Calculated properties

[ωB97X-D3(BJ)] gaseous SnMe3I⁻, doublet, anion of: iodotrimethyltin: largest C-Sn-I angle = 159 degrees